With transition-state theory on rev-vdW-DF2//r2SCAN+rVV10, we obtain for the reaction N-H* + SiHMe(OEt)2 → N-SiHMe(OEt)* + EtOH (first ligand exchange) on β-Si3N4(0001) with 6.0 NH2 and 6.0 NH per nm² (1.50 nm² cell) (remark: r2SCAN+rVV10 missed its lab check on barriers; a higher saddle may lie on the way) a decadic logarithm of the unimolecular rate constant (s⁻¹) for reaction of the adsorbed complex at 100 °C of -4.2, a decadic logarithm of the unimolecular rate constant (s⁻¹) for reaction of the adsorbed complex at 200 °C of -0.8, a decadic logarithm of the unimolecular rate constant (s⁻¹) for reaction of the adsorbed complex at 300 °C of 1.3 and a decadic logarithm of the unimolecular rate constant (s⁻¹) for reaction of the adsorbed complex at 400 °C of 2.9.